Simulation summary

r²SCAN+rVV10 run on Si(111) covered by 1 ML H (one per top Si atom), etch step (*Si)2SiCl2 + Cl(g) → (*Si)SiCl3 + *Si• (Cl• breaking the Si-Si back bond; once the site has reacted with 1 HCl), lateral cell area of 1.15 nm² (remark: the path was followed in a higher electronic state; without the halogen atom's spin-orbit coupling) finished: zero-point correction to the reaction energy (from the separated reactants to the product) = 0.02 eV
r²SCAN+rVV10 run on otherwise H-terminated Si(001)-(2×1), reaction Cl* + H* → HCl(g) (recombinative desorption) at facing atoms of two dimer rows (Si-Cl and Ge-H), 2.36 nm² slab cell (remark: a state with two lone dangling bonds may have a lower, spin-polarized form) finished: zero-point correction to the reaction energy (to the separated products) = -0.07 eV
r²SCAN+rVV10 run on α-cristobalite SiO2(101) with 4.9 single silanols per nm², reaction O-Hf(NEtMe)3* → O-HfH(NEtMe)2* + MeN=CHMe (β-hydride elimination; following O-H* + Hf(NEtMe)4 → O-Hf(NEtMe)3* + HNEtMe; the grafted Hf is bonded to one O and one OH of the surface), 1.63 nm² cell finished: zero-point correction to the reaction energy (to the separated products) = -0.20 eV
r²SCAN+rVV10 run on β-Si₃N₄(0001) surface with 6.0 NH₂ and 6.0 NH groups per nm², etch step (*N)2(*NH)SiF + PF3(g) → (*N)2SiF2 + *NH(PF2) (PF3 breaking the Si-N back bond (to *NH)), lateral cell area of 1.50 nm² finished: zero-point correction to the reaction energy (from the separated reactants to the product) = 0.03 eV
r²SCAN+rVV10 run on amorphous-phase HfO₂, θ(F) = 6.7 nm⁻², ligand transfer F* + Ga(NMe2)3 → NMe2* + GaF(NMe2)2, which hands NMe2 to a top Hf atom (originally bonded to 5 F and 1 O), lateral cell area of 1.19 nm² (remark: one patch of a glass that a learned potential made; the product has a lower form; the surface is metastable, as it has a lower form) finished: zero-point correction to the reaction energy (from the separated reactants to the separated products) = 0.00 eV
r²SCAN+rVV10 run on Ge(111) covered by 1 ML Cl (one per top Ge atom), etch step (*Ge)GeCl3 + HCl(g) → *GeH + GeCl4(g) (HCl breaking the last Ge-Ge back bond; once the site has reacted with 2 HCl), lateral cell area of 1.25 nm² (remark: includes the strain of a crowded layer; other bonds change too) finished: zero-point correction to the reaction energy (from the separated reactants to the separated products) = 0.03 eV